Simulation summary

## GaBi [P2/m]
mBEEF results
DOS near E$_F$ (about ±0.2 eV): 0.451 states/eV per atom
Fermi-surface average of v$_F$: 10.97 10⁵ m/s

## Ni$_2$B [I4/mcm]
PBEsol results
DOS near E$_F$ (about ±0.2 eV): 0.607 states/eV per atom

## Au$_4$TeO$_5$ [I4mm]
r2SCAN-L results
DOS near E$_F$ (about ±0.2 eV): 0.298 states/eV per atom

## AgCuCoSn [Pmmm], shear strain of +3% between the [010] and [100] directions
optB88-vdW results
DOS near E$_F$ (about ±0.2 eV): 0.729 states/eV per atom
Fermi-surface average of v$_F$: 3.305 10⁵ m/s
E$_{strained}$ − E$_{unstrained}$: 3.526 meV per atom
shear stress σ$_s$: 2.390 GPa

## Hf2TaS2Se4 [P3m1], +1.6% uniaxial strain along [0001]
HSE06 results
DOS near E$_F$ (about ±0.2 eV): 0.210 states/eV per atom

## KCu4S3 [P4/mmm], +1% biaxial strain in the (001) plane
HSE03 results
remark: doubtful: the k-mesh, or the interpolation on it, may be too coarse
DOS near E$_F$ (about ±0.2 eV): 0.400 states/eV per atom

## Sc$_4$S [Cmce]
r2SCAN results
DOS near E$_F$ (about ±0.2 eV): 1.168 states/eV per atom

## Hf2ReS3Se3 [Cm], -0.5% biaxial strain in the (001) plane
rVV10 results
DOS near E$_F$ (about ±0.2 eV): 0.251 states/eV per atom
E$_{strained}$ − E$_{unstrained}$: 0.371 meV per atom
mean in-plane stress (negative in compression): -0.507 GPa

## CsLaPb$_2$O$_6$ [P4/mmm]
vdW-DF results
DOS near E$_F$ (about ±0.2 eV): 0.250 states/eV per atom

## quaternary Heusler MnFeCoGa [F$\bar{4}$3m]
OFR2 results
DOS near E$_F$ (about ±0.2 eV): 1.308 states/eV per atom
Fermi-surface average of v$_F$: 1.567 10⁵ m/s
degree of spin polarisation around E$_F$: -12.22 %
largest local spin magnetic moment μ$_{spin}$: 2.430 Bohr magnetons

## CoNi$_2$Ge$_4$ [R$\bar{3}$m], lattice fixed to that of PdNi$_2$Ge$_4$
r2SCAN results
DOS near E$_F$ (about ±0.2 eV): 0.436 states/eV per atom

## Pt$_5$Au [Cmmm]
PBEsol results
DOS near E$_F$ (about ±0.2 eV): 1.398 states/eV per atom

## Zr$_2$S [P6$_3$/mmc], P = 2.5 GPa
OFR2 results
DOS near E$_F$ (about ±0.2 eV): 0.414 states/eV per atom

## CoCu2Sn4 [C2/m]
BEEF-vdW results
DOS near E$_F$ (about ±0.2 eV): 0.369 states/eV per atom

## ZrPd$_2$NiSi$_4$ [Pm]
MS-B86bl results
DOS near E$_F$ (about ±0.2 eV): 0.357 states/eV per atom

## Mg$_2$Sc$_2$Pt$_3$ [R$\bar{3}$m]
TPSS results
DOS near E$_F$ (about ±0.2 eV): 0.542 states/eV per atom

## Cr [Im-3m], +6.75% shear strain between [001] and [110]
PBEsol results
DOS near E$_F$ (about ±0.2 eV): 0.708 states/eV per atom
Fermi-surface average of v$_F$: 5.293 10⁵ m/s
E$_{strained}$ − E$_{unstrained}$: 17.04 meV per atom
shear stress σ$_s$: 7.302 GPa

## FeCoGa [P3m1]
TASK results
DOS near E$_F$ (about ±0.2 eV): 0.711 states/eV per atom
degree of spin polarisation around E$_F$: -52.31 %
largest local spin magnetic moment μ$_{spin}$: 2.875 Bohr magnetons

## TiIr$_5$ [F$\bar{4}$3m], lattice fixed to that of TiCo$_5$
vdW-DF-cx results
DOS near E$_F$ (about ±0.2 eV): 0.965 states/eV per atom

## Sc$_3$Cu$_4$ [I4/mmm]
r2SCAN+rVV10 results
DOS near E$_F$ (about ±0.2 eV): 0.516 states/eV per atom
degree of spin polarisation around E$_F$: 30.25 %
largest local spin magnetic moment μ$_{spin}$: 0.335 Bohr magnetons

## Ba$_2$SrScO$_6$ [Fm$\bar{3}$m]
PBEsol results
DOS near E$_F$ (about ±0.2 eV): 1.527 states/eV per atom

## Cs2CuNiCl6 [P-3m1], on the lattice of Rb2CuNiCl6
PBEsol results
DOS near E$_F$ (about ±0.2 eV): 0.769 states/eV per atom
degree of spin polarisation around E$_F$: -17.92 %
largest local spin magnetic moment μ$_{spin}$: 1.299 Bohr magnetons

## BaSrFe2O6 [P4/mmm], +4.5% shear strain between [001] and [100]
r2SCAN results
DOS near E$_F$ (about ±0.2 eV): 0.155 states/eV per atom
largest local spin magnetic moment μ$_{spin}$: 3.374 Bohr magnetons
E$_{strained}$ − E$_{unstrained}$: 8.767 meV per atom
shear stress σ$_s$: 5.316 GPa

## InBi2 [P6/mmm], +0.8% uniaxial strain along [1-100]
rev-vdW-DF2 results
DOS near E$_F$ (about ±0.2 eV): 0.518 states/eV per atom